Calculated properties

Compound & Space group & Case & Method & Remark & Result \\
\hline
Hf3NiSi3 & C2/m & Co substituting for Ni, 1 in 6 & DFT-r2SCAN & - & a 9.719 Å; length of lattice vector b 3.808 Å; c 12.78 Å; mean dopant–neighbour distance over the 4 closest atoms 2.296 Å; relative change in volume per atom -0.042 % \\
Co$_4$Ni$_2$Al$_9$ & R3, rhombohedral & - & BEEF-vdW & - & E$_{form}$ -0.48 eV atom⁻¹ \\
PtSe & Fm$\bar{3}$m, cubic & - & LAK & - & density of states within about 0.4 eV of the Fermi energy 0.490 states/eV per atom \\
KSr$_2$RuO$_5$ & Immm, orthorhombic & (010)-oriented surface, thickness t = 9.1 Å & DFT-r2SCAN & not the ground state & mean nearest-neighbor separation 2.130 Å; separation of the film's two opposite outermost atomic planes 8.557 Å; shortest interatomic distance d$_{min}$ 1.877 Å \\
BaMnP & P4/nmm, tetragonal & - & SevenNet-l3i5 (machine-learned potential) & doubtful: it relaxed to a cell whose proportions differ from the given one's by over 8% & atomic volume 25.3 Å3/atom \\
Au$_2$In & Cmc2$_1$, orthorhombic & Ge$_{\mathrm{In}}$ center, 1-in-12 replacement & SevenNet-0 (machine-learned potential) & doubtful: it relaxed to a cell whose proportions differ from the given one's by over 8% & substitutional energy 0.63 eV \\
Ag$_2$PbMnCl$_6$ & R$\bar{3}$, rhombohedral & - & PBEsol+DMFT & - & largest local d moment surviving at long times in the paramagnet 4.866 Bohr magnetons; maximum equal-time d-shell moment 4.879 Bohr magnetons \\
BaIn$_4$Ge$_2$ & P4$_2$/mnm, tetragonal & - & HSE12 & - & density of states within about 0.4 eV of the Fermi energy 0.400 states/eV per atom \\
AuSn$_3$Sb & P2$_1$/c, monoclinic & - & DFT-PBEsol & - & a 10.04 Å; length of lattice vector b 4.470 Å; c 12.20 Å; crystallographic density D$_x$ 8.399 g/cm^3; mean nearest-neighbor separation 2.781 Å; β (conventional cell) 103.0 degrees \\
HfZrN$_2$ & P6$_3$/mmc, hexagonal & - & PET-OMat-S (machine-learned potential) & - & lowest zone-centre optic mode frequency (negative when imaginary) 80.72 cm^-1 \\
YAl & - & (001) surface slab, ca. 11 Å thick, outermost aluminum exchanged for indium & DFT (LDA) & - & workfunction 3.83 eV \\
Fr$_2$Se & Fm$\bar{3}$m, cubic & (110)-oriented surface, thickness t = 8.9 Å & DFT-HSE06 & - & surface energy 0.17 J m⁻² \\
Zr$_3$Fe$_2$CoGa$_3$ & P$\bar{6}$, hexagonal & - & DFT-PBEsol & - & E$_{form}$ -0.50 eV atom⁻¹ \\
CdSiP2 & I-42d & Fe substituting for Cd, 1 in 10 & PBEsol+U & - & net magnetic moment of the simulation cell (spin only) 4 Bohr magnetons; largest atomic spin magnetic moment 3.551 Bohr magnetons \\
MnP-type PdGe & - & (110)-oriented surface, thickness t = 4.5 Å & r2SCAN+SOC & doubtful: the average over energy may be far from the value at the Fermi level itself, and can even change the other way & density of states within about 0.2 eV of the Fermi energy 0.390 states/eV per atom \\
La$_3$Pt$_4$Ga$_4$ & C2/m, monoclinic & Au$_{\mathrm{Pt}}$ center (6-fold site), 1-in-12 replacement & DFT-HSE06 & - & density of states within about 0.4 eV of the Fermi energy 0.410 states/eV per atom \\
RbLiTeCl$_6$ & P312, trigonal & (11$\bar{2}$0)-oriented surface, thickness t = 9.9 Å & rev-vdW-DF2 & doubtful: it includes the strain energy of another functional's geometry & surface energy 0.34 J m⁻² \\
InAlAsSb & Cm & neutral In vacancy (next to 3 As and 1 Sb), 32-atom cell, from the pure elements & PET-OMat-S (machine-learned potential) & - & E$_{form}$ 2.70 eV \\
Hf$_4$SnC$_2$As & P$\bar{6}$m2, hexagonal & V$_{\mathrm{C}}^{0}$ center, supercell size: 32 atoms, reference: pure elements & MS-B86bl & doubtful: it includes the strain energy of another functional's geometry & E$_{form}$ 3.17 eV \\
FeCo$_2$Ni$_2$ & R3m, rhombohedral & (11$\bar{2}$0)-oriented surface, thickness t = 6.1 Å & DFT-r2SCAN & - & magnetization M 1.67 μ_B/atom \\
Zr$_3$MoV$_2$Si$_3$ & Amm2, orthorhombic & - & DFT (LDA) & - & density of states within about 0.4 eV of the Fermi energy 0.982 states/eV per atom; spin polarization near E$_F$ 7.92 %; largest atomic spin magnetic moment 0.640 Bohr magnetons \\
MgY2GeO6 & R-3 & (11-20) surface, 8.1 Å film & DFT-PBEsol & - & surface energy 1.18 J m⁻² \\
Sc10Ga3Bi3 & P-62m & neutral Bi vacancy, 32-atom cell, from the pure elements & DFT-r2SCAN & - & E$_{form}$ 3.25 eV \\
Y$_3$MgZnGa & Cm, monoclinic & - & SevenNet-l3i5 (machine-learned potential) & - & compression modulus 58 GPa \\